Computed values

Task: estimate the transition-state theory on r2SCAN+rVV10 result for the reaction OH* + PhPO3H2 → C6H6O3P* + H2O (PhPO3H2 = phenylphosphonic acid) on amorphous SiO2 with 4.1 OH per nm² (1.45 nm² cell, gas at 10 Pa) (remark: not checked against measurements; one patch of a glass that a learned potential made; the slab has a lower form).
Answer: EA (Arrhenius) for volatile product desorption at 250 °C 0.60 eV, log10(A_des / s⁻¹) for the gaseous product at 250 °C 15.3 and common logarithm of k_des in s⁻¹ for the volatile product at 250 °C 9.6